Q: What does DFT-HSE06 give for Sc₈PdCu₂(110) surface (C2/m, No. 12) (film 13.4 angstroms in thickness)?
A: The density of states within about 0.2 eV of the Fermi energy is 0.710 states/eV per atom.

Task: estimate the r2SCAN+rVV10 result for a nanosheet of ZrMoTe₄ (Cm, No. 8) (2-layer-thick film) (remark: doubtful: the average over energy may be far from the value at the Fermi level itself, and can even change the other way).
Answer: density of states within about 0.2 eV of the Fermi energy 0.524 states/eV per atom